{"compound": "bare W(110) slab", "system": "full inhibitor layer of FC6H4NH2 (bound by FC6H4NH2 → C6H5NF* + ½ H2), 1.48 nm² slab cell, inhibitor loading 2.7 molecules/nm²", "method": "optB88-vdW//r2SCAN+rVV10", "remark": "r2SCAN+rVV10 missed its lab check on layers' densities and losses", "layer-averaged reaction energy per molecule [eV]": -2.16, "reaction energy of putting back the most weakly held molecule [eV]": -1.94}
{"compound": "bare Cu(111) slab", "system": "full inhibitor layer of trimethoxy(propyl)silane (bound by Si(nPr)(OMe)3 → SiC6H15O3* + ½ H2), 1.48 nm² slab cell, inhibitor loading 2.0 molecules/nm²", "method": "r2SCAN+rVV10", "remark": "this method missed its lab check on layers' densities and losses; the full layer is bonded otherwise than a lone molecule; the full layer is unfavourable at 200 °C and 100 Pa; this layer may not form", "layer-averaged reaction energy per molecule [eV]": -0.24, "reaction energy of putting back the most weakly held molecule [eV]": -0.14}
{"compound": "bare Mo(110) slab", "system": "full inhibitor layer of trimethoxy(propyl)silane (bound by Si(nPr)(OMe)3 → SiC5H13O2* + CH2O* + ½ H2), 1.54 nm² slab cell, inhibitor loading 2.0 molecules/nm²", "method": "RPBE//r2SCAN+rVV10", "remark": "r2SCAN+rVV10 missed its lab check on layers' densities and losses; the first product reacted further", "layer-averaged reaction energy per molecule [eV]": 0.36, "reaction energy of putting back the most weakly held molecule [eV]": 0.80}
{"compound": "amorphous Si3N4 film surface with NH2 and NH site densities of 4.3 and 4.3 nm⁻², respectively", "system": "full inhibitor layer of octylphosphonic acid (bound by OctPO3H2 + NH2* → PC8H18O3* + NH3), 1.16 nm² slab cell, inhibitor loading 4.3 molecules/nm²", "method": "HSE06-D3(BJ)//r2SCAN+rVV10", "remark": "r2SCAN+rVV10 missed its lab check on layers' densities and losses; one patch of a glass that a learned potential made; the slab has a lower form", "layer-averaged reaction energy per molecule [eV]": -1.78, "reaction energy of putting back the most weakly held molecule [eV]": -1.58}
{"compound": "a-Al2O3 with an OH site density of 7.2 sites/nm²", "system": "full inhibitor layer of butyl(dimethylamino)dimethylsilane (bound by SiMe2(nBu)(NMe2) + H* → SiC6H15* + C2H7N), 1.11 nm² slab cell, inhibitor loading 2.7 molecules/nm²", "method": "HSE06-D3(BJ)//r2SCAN+rVV10", "remark": "r2SCAN+rVV10 missed its lab check on layers' densities and losses; one patch of a glass that a learned potential made; the slab has a lower form", "layer-averaged reaction energy per molecule [eV]": -1.30, "reaction energy of putting back the most weakly held molecule [eV]": -1.27}
{"compound": "bare Ru(0001) slab", "system": "full inhibitor layer of acetone (bound by acetone → C3H5O* + ½ H2), 1.57 nm² slab cell, inhibitor loading 4.4 molecules/nm²", "method": "RPBE//r2SCAN+rVV10", "remark": "r2SCAN+rVV10 missed its lab check on layers' densities and losses", "layer-averaged reaction energy per molecule [eV]": 0.50, "reaction energy of putting back the most weakly held molecule [eV]": 1.04}
{"compound": "a-SiO2 with an OH site density of 4.1 sites/nm²", "system": "full inhibitor layer of ethanol (bound by EtOH + OH* → C2H5O* + H2O), 1.45 nm² slab cell, inhibitor loading 3.4 molecules/nm²", "method": "r2SCAN+rVV10", "remark": "this method missed its lab check on layers' densities and losses; one patch of a glass that a learned potential made; the slab has a lower form; this layer may not form", "layer-averaged reaction energy per molecule [eV]": -0.10, "reaction energy of putting back the most weakly held molecule [eV]": 0.02}
{"compound": "pristine C54-TiSi2(001)", "system": "full inhibitor layer of butanethiol (bound by BuSH → C4H9S* + H*), 1.57 nm² slab cell, inhibitor loading 5.1 molecules/nm²", "method": "r2SCAN+rVV10", "remark": "this method missed its lab check on layers' densities and losses; the slab has a lower form", "layer-averaged reaction energy per molecule [eV]": -1.88, "reaction energy of putting back the most weakly held molecule [eV]": -1.42}
{"compound": "OH-covered wurtzite CoO(0001) (5.7 bridging OH/nm²) as a model for the native oxide on Co", "system": "full inhibitor layer of acetic acid (bound by AcOH + OH* → C2H3O2* + H2O), 1.40 nm² slab cell, inhibitor loading 5.7 molecules/nm²", "method": "rev-vdW-DF2//r2SCAN+rVV10", "remark": "r2SCAN+rVV10 missed its lab check on layers' densities and losses; this method nearly closes the oxide's gap", "layer-averaged reaction energy per molecule [eV]": -0.91, "reaction energy of putting back the most weakly held molecule [eV]": -0.87}
{"compound": "TiN(100) (clean surface)", "system": "full inhibitor layer of (diethylamino)trimethylsilane (bound by SiMe3(NEt2) → SiC7H18N* + ½ H2), 1.78 nm² slab cell, inhibitor loading 1.7 molecules/nm²", "method": "optB88-vdW//r2SCAN+rVV10", "remark": "r2SCAN+rVV10 missed its lab check on layers' densities and losses; this layer may not form", "layer-averaged reaction energy per molecule [eV]": -0.73, "reaction energy of putting back the most weakly held molecule [eV]": -0.88}
{"compound": "model Ru native oxide: disordered RuO2 overlayer on Ru(0001), 3.8 OH per nm²", "system": "full inhibitor layer of acetic acid (bound by AcOH + OH* → C2H3O2* + H2O), 1.57 nm² slab cell, inhibitor loading 3.8 molecules/nm²", "method": "optB88-vdW//r2SCAN+rVV10", "remark": "r2SCAN+rVV10 missed its lab check on layers' densities and losses; its electronic state is in doubt; one patch of a glass that a learned potential made; sensitive to the site", "layer-averaged reaction energy per molecule [eV]": -0.47, "reaction energy of putting back the most weakly held molecule [eV]": -0.33}
{"compound": "Si(100)-2×1:Cl, with a single Cl on every dimer atom", "system": "full inhibitor layer of aniline (bound by aniline + Cl* → C6H6N* + HCl), 1.18 nm² slab cell, inhibitor loading 3.4 molecules/nm²", "method": "HSE06-D3(BJ)//r2SCAN+rVV10", "remark": "r2SCAN+rVV10 missed its lab check on layers' densities and losses; this layer may not form", "layer-averaged reaction energy per molecule [eV]": 0.13, "reaction energy of putting back the most weakly held molecule [eV]": -0.06}
{"compound": "bare Pt(111) slab", "system": "full inhibitor layer of (dimethylamino)trimethylsilane (bound by SiMe3(NMe2) → SiC5H14N* + ½ H2), 1.67 nm² slab cell, inhibitor loading 1.8 molecules/nm²", "method": "optB88-vdW//r2SCAN+rVV10", "remark": "r2SCAN+rVV10 missed its lab check on layers' densities and losses", "layer-averaged reaction energy per molecule [eV]": -1.13, "reaction energy of putting back the most weakly held molecule [eV]": -1.02}
{"compound": "amorphous MoO3 with 4.1 OH per nm² (a model of molybdenum's native oxide)", "system": "full inhibitor layer of acetic acid (bound by AcOH + OH* → C2H3O2* + H2O), 1.46 nm² cell, 4.1 molecules per nm²", "method": "optB88-vdW//r2SCAN+rVV10", "remark": "r2SCAN+rVV10 missed its lab check on layers' densities and losses; one patch of a glass that a learned potential made; the full layer is unfavourable at 200 °C and 100 Pa", "layer-averaged reaction energy per molecule [eV]": 0.09, "reaction energy of putting back the most weakly held molecule [eV]": 0.48}
{"compound": "a-TiO2 with an OH site density of 4.1 sites/nm²", "system": "full inhibitor layer of butanethiol (bound by BuSH + OH* → C4H9S* + H2O), 1.46 nm² slab cell, inhibitor loading 2.7 molecules/nm²", "method": "HSE06-D3(BJ)//r2SCAN+rVV10", "remark": "r2SCAN+rVV10 missed its lab check on layers' densities and losses; one patch of a glass that a learned potential made; the full layer is unfavourable at 200 °C and 100 Pa", "layer-averaged reaction energy per molecule [eV]": -0.17, "reaction energy of putting back the most weakly held molecule [eV]": -0.04}
{"compound": "a-HfO2 with an OH site density of 6.7 sites/nm²", "system": "full inhibitor layer of diethyl sulfide (bound by Et2S → Et2S*), 1.19 nm² slab cell, inhibitor loading 2.5 molecules/nm²", "method": "ωB97M-V//r2SCAN+rVV10", "remark": "r2SCAN+rVV10 missed its lab check on layers' densities and losses; one patch of a glass that a learned potential made; this layer may not form", "layer-averaged reaction energy per molecule [eV]": -0.95, "reaction energy of putting back the most weakly held molecule [eV]": -0.84}
{"compound": "hydroxylated monoclinic ZrO2(-111), with 4.5 bridging OH per nm²", "system": "full inhibitor layer of bis(dimethylamino)dimethylsilane (bound by SiMe2(NMe2)2 + H* → SiC4H12N* + C2H7N), 1.33 nm² cell, 2.3 molecules per nm²", "method": "rev-vdW-DF2//r2SCAN+rVV10", "remark": "r2SCAN+rVV10 missed its lab check on layers' densities and losses", "layer-averaged reaction energy per molecule [eV]": -1.41, "reaction energy of putting back the most weakly held molecule [eV]": -1.31}
{"compound": "bare Co(0001) slab", "system": "full inhibitor layer of butanal (bound by butanal → C4H7O* + ½ H2), 1.47 nm² slab cell, inhibitor loading 6.1 molecules/nm²", "method": "RPBE//r2SCAN+rVV10", "remark": "r2SCAN+rVV10 missed its lab check on layers' densities and losses", "layer-averaged reaction energy per molecule [eV]": 0.71, "reaction energy of putting back the most weakly held molecule [eV]": 1.26}